NpO2F2 (R-3m): calculated and measured properties

Lattice constant c. Calculations give 14.88 Å with rVV10 and 15.25 Å with rev-vdW-DF2. Experiment gives 15.79 Å.

Lattice constant a. Calculations give 4.189 Å with rev-vdW-DF2 and 4.235 Å with rVV10. Measurements give 4.17 Å (hexagonal), 4.185 Å and 4.178 Å (UO2F2 type).

Density. Calculations give 6.74 g/cm³ with r²SCAN+rVV10, 6.6 g/cm³ with rev-vdW-DF2 and 6.62 g/cm³ with rVV10. In the lab it is 6.41 g/cm³ (rhombohedral) and 6.4 g/cm³ (hexagonal).